Simulation summary

| crystal | case | functional | remark | result |
|---|---|---|---|---|
| In-Ga-Zn oxide (amorphous, 3:1:2 metal atomic ratio) | Ga atom (bonded to 4 O and 1 H; to 4 O without the defect; 1.88 Å from the defect) at interstitial H (charge -1; as H on metal; nearest metals In at 1.7 Å, Ga at 1.9 Å, Zn at 2.9 Å, Ga at 3.0 Å and Ga at 3.2 Å) | DFT-r2SCAN | such values missed their lab check; a learned potential made the glass; usually not the lowest form at this charge | ⁷¹Ga quadrupole coupling constant (C_Q) 21.6 MHz; quadrupole asymmetry parameter η 0.75 |
| In-Ga-Zn oxide (amorphous, 1:2:1 metal atomic ratio) | Ga atom (bonded to 5 O; 3.95 Å from the defect) at an O vacancy holding one H (charge +1; as H on metal; the missing O was bonded to 3 Ga; nearest metals Ga at 1.9 Å, Ga at 2.3 Å, Ga at 2.3 Å, Zn at 2.5 Å and Ga at 3.4 Å) | LAK on r2SCAN geometries | such values missed their lab check; a learned potential made the glass | ⁷¹Ga quadrupole coupling constant (C_Q) 20.3 MHz |
| InGaZnO₄ (amorphous) | Ga atom (bonded to 4 O at 1.81 to 1.85 Å), defect-free, quenched sample 6 | r2SCAN with semicore states | such values missed their lab check; a learned potential made the glass | ⁷¹Ga quadrupole coupling constant (C_Q) 9.4 MHz |
| amorphous In-Ga-Zn oxide (In:Ga:Zn = 1:1:2) | Ga atom (bonded to 4 O; 3.94 Å from the defect) at an O vacancy holding one H (charge +1; as H on metal; the missing O was bonded to 1 In and 2 Zn; nearest metals Zn at 1.8 Å, Zn at 1.9 Å, In at 2.8 Å, Zn at 2.8 Å and Zn at 3.3 Å) | LAK on r2SCAN geometries | such values missed their lab check; a learned potential made the glass | ⁷¹Ga quadrupole coupling constant (C_Q) 7.8 MHz |
| amorphous In-Ga-Zn oxide (In:Ga:Zn = 1:4:1) | Ga atom (bonded to 4 O at 1.86 to 1.90 Å) (the higher in coupling of 2 such), defect-free, quenched sample 1 | r2SCAN with semicore states | such values missed their lab check; a learned potential made the glass | ⁷¹Ga quadrupole coupling constant (C_Q) 23.9 MHz |
| Ga₂O₃ (amorphous) | Ga atom (bonded to 5 O; 2.86 Å from the defect) at interstitial H (charge -1; as H on metal; nearest metals Ga at 1.6 Å, Ga at 2.8 Å, Ga at 2.9 Å, Ga at 3.0 Å and Ga at 3.2 Å) | LAK on r2SCAN geometries | such values missed their lab check; a learned potential made the glass; usually not the lowest form at this charge | ⁷¹Ga quadrupole coupling constant (C_Q) -11.4 MHz |
| amorphous indium gallium oxide with an atomic In:Ga ratio of 3:1 | Ga atom (bonded to 5 O at 1.83 to 2.21 Å), defect-free, quenched sample 4 | DFT-r2SCAN | such values missed their lab check; a learned potential made the glass | ⁷¹Ga quadrupole coupling constant (C_Q) -19.2 MHz; quadrupole asymmetry parameter η 0.39 |
| amorphous In-Ga-Zn oxide (In:Ga:Zn = 1:3:2) | Ga atom (bonded to 4 O at 1.82 to 1.86 Å), defect-free, quenched sample 1 | DFT-r2SCAN | such values missed their lab check; a learned potential made the glass | ⁷¹Ga quadrupole coupling constant (C_Q) 11.2 MHz; quadrupole asymmetry parameter η 0.53 |
| amorphous In-Ga oxide (In:Ga = 2:1) | Ga atom (bonded to 5 O; to 6 O without the defect; 2.30 Å from the defect) at an O vacancy (charge 0; the missing O was bonded to 1 In and 2 Ga; nearest metals Ga at 2.0 Å, In at 2.1 Å, Ga at 2.3 Å, In at 2.4 Å and In at 3.2 Å) | HSE06 on r2SCAN geometries | such values missed their lab check; a learned potential made the glass | ⁷¹Ga quadrupole coupling constant (C_Q) -23.8 MHz |
| amorphous In-Ga-Zn oxide (In:Ga:Zn = 2:3:1) | Ga atom (bonded to 4 O; 3.56 Å from the defect) at an O vacancy (charge +2; the missing O was bonded to 1 In and 2 Ga; nearest metals In at 2.1 Å, Ga at 2.3 Å, Ga at 2.5 Å, Ga at 2.6 Å and Ga at 3.5 Å) | HSE06 on r2SCAN geometries | such values missed their lab check; a learned potential made the glass | ⁷¹Ga quadrupole coupling constant (C_Q) 22.1 MHz |
| In-Ga-Zn oxide (amorphous, 4:1:1 metal atomic ratio) | Ga atom (bonded to 4 O at 1.81 to 1.90 Å), defect-free, quenched sample 3 | DFT-r2SCAN | such values missed their lab check; a learned potential made the glass | ⁷¹Ga quadrupole coupling constant (C_Q) -16.0 MHz; quadrupole asymmetry parameter η 0.45 |
| amorphous gallium zinc oxide with an atomic Ga:Zn ratio of 1:2 | Ga atom (bonded to 4 O; 2.81 Å from the defect) at interstitial H (charge -1; as H on metal; nearest metals Zn at 1.7 Å, Zn at 1.7 Å, Zn at 2.8 Å, Ga at 2.8 Å and Zn at 3.1 Å) | LAK on r2SCAN geometries | such values missed their lab check; a learned potential made the glass; usually not the lowest form at this charge | ⁷¹Ga quadrupole coupling constant (C_Q) 29.9 MHz |